PBEsol predicts that NiPd₅In₄ (space group C2/m) has an E_f of -0.3 eV atom⁻¹.
SOGGA11 predicts that Ca₅Bi₂O₂ (space group P4/mmm) has an average volume per atom of 26 Å³/atom.
PBEsol gives chalcopyrite magnesium silicon phosphide (under uniaxial strain of +0.5% in the [100] direction) a strong optical absorption onset E_onset at 10 μm⁻¹ of 2.638 eV, an optical reflectance for 589 nm light of 32.81 %, a RI at 589 nm of 3.681, an imaginary part of the refractive index at 589 nm of 0.045, a RI at 193 nm of 1.459 and an imaginary part of the refractive index at 193 nm of 2.604.
rev-vdW-DF2 predicts that Hf₂Ti₂SnS₁₀ (space group C2/m) (remark: doubtful) has a me* of 0.67 mₑ.